Simulation summary

GeSi4C4Sn (P3m1), -0.75% (0001) biaxial strain; rev-vdW-DF2; energy relative to the unstrained cell 2.035 meV/atom; mean in-plane stress, positive in tension -3.265 GPa
cadmium monosulfide (P63mc); PBE; density 4.609 g/cm³; mean distance to the nearest neighbour 2.566 Å; lattice constant a 4.193 Å; lattice constant c 20.52 Å; mean distance from the Cd site to its 4 nearest neighbours 2.566 Å [experiment: CdS (phase not stated): density 4.82 g/cm³ (single crystal, hexagonal, class 6mm)]
stannous selenide, nanosheet; rev-vdW-DF2; electron affinity 3.55 eV
sodium lithium tantalum oxide (NaLiTa2O4) (P-3m1), +1.6% (0001) biaxial strain; PBE; volume 10.7 Å³ per atom
α-lithium aluminium oxide, +1% (0001) biaxial strain; HSE06@PBE; computed band gap 7.71 eV
Pb3S2Se (Immm), +1.5% uniaxial strain along [100], other dimensions held; optB88-vdW (remark: without LO-TO splitting); top optical phonon 185 cm⁻¹
Ir-Cu-Al compound IrCu6Al (R-3m), -2% (0001) biaxial strain; r2SCAN; strain normal to the (0001) plane 1.651 %
Ag2CuSn (Pmn21), -2.4% biaxial strain in the (001) plane; PBEsol; longest distance from Cu to its first shell of neighbours 3.041 Å; strain normal to the (001) plane 3.899 %
indium(II) sulfide, nanosheet, at the lattice parameters of InSe; r2SCAN; ionization potential 5.91 eV
Ge13Si (R3m), +3% (10-10) biaxial strain; SevenNet-l3i5 (machine-learned potential); volume 24.3 Å³ per atom
tetrataenite (FeNi); PBEsol; net moment 1.58 μB per atom [experiment: Fe0.5Ni0.5 (alloy, Fm-3m): saturation moment per atom 1.56 μB (single crystal, 300 K, disordered, volume magnetization)]
Si2CGe (P3m1), [0001] axis strained uniaxially by -3.6%; GFN1-xTB (tight binding); lowest optical phonon at the zone centre (negative if imaginary) 88.17 cm⁻¹